Ga2AlPAs2 (I-4m2) was studied in PBEsol, where its bulk modulus K equals 75 GPa.